{"formula": "W2CSi", "sg": "R-3m", "case": "at 4.5 GPa", "xc": "SCAN", "density of states within about 0.2 eV of the Fermi level [states/eV per atom]": 0.495, "mean Fermi velocity [10⁵ m/s]": 5.437}
{"formula": "NiSnPF", "sg": "#123", "case": "P = 8 GPa", "xc": "DFT (PBE)", "density of states within about 0.2 eV of the Fermi level [states/eV per atom]": 0.894, "mean Fermi velocity [10⁵ m/s]": 2.564, "spin polarisation near the Fermi level [%]": -77.73, "largest spin moment on one atom [μB]": 0.651}
{"formula": "NiCoLa2", "sg": "#160", "case": "P = 2 GPa", "xc": "TPSS", "density of states within about 0.2 eV of the Fermi level [states/eV per atom]": 1.173}
{"formula": "Ga2AlLi2As", "sg": "#156", "xc": "DFT (PBEsol)", "density of states within about 0.2 eV of the Fermi level [states/eV per atom]": 0.205}
{"formula": "SnZrTe4", "sg": "#164", "xc": "vdW-DF-cx", "density of states within about 0.2 eV of the Fermi level [states/eV per atom]": 0.330}
{"formula": "AlCu2Ag", "sg": "#166", "case": "P = 16 GPa", "xc": "DFT (PBEsol)", "density of states within about 0.2 eV of the Fermi level [states/eV per atom]": 0.259}
{"formula": "CoPdNiSi6", "sg": "Imm2", "xc": "WC", "density of states within about 0.2 eV of the Fermi level [states/eV per atom]": 0.172}
{"formula": "ZnCuO2", "sg": "#156", "xc": "DFT (PBEsol)", "density of states within about 0.2 eV of the Fermi level [states/eV per atom]": 0.718}
{"formula": "Al4Ni3Ag", "sg": "#123", "xc": "r2SCAN meta-GGA", "density of states within about 0.2 eV of the Fermi level [states/eV per atom]": 0.315}
{"formula": "ordered Si0.5Sn0.5", "sg": "#160", "case": "uniaxially strained by -0.75% along [11-20]", "xc": "DFT (PBE)", "density of states within about 0.2 eV of the Fermi level [states/eV per atom]": 0.111, "energy relative to the unstrained cell [meV/atom]": 0.295, "uniaxial stress, positive in tension [GPa]": -0.491}
{"formula": "Al2Te3", "sg": "#164", "xc": "LAK", "density of states within about 0.2 eV of the Fermi level [states/eV per atom]": 0.273}
{"formula": "FeNi3", "sg": "#10", "xc": "DFT (PBE)", "density of states within about 0.2 eV of the Fermi level [states/eV per atom]": 1.058, "spin polarisation near the Fermi level [%]": -70.53, "largest spin moment on one atom [μB]": 2.638, "lab value": "Fe0.25Ni0.75 (Pm-3m): ordered moment 3.1 μB (single crystal, for Fe, 300 K, atomically ordered, neutron scattering)"}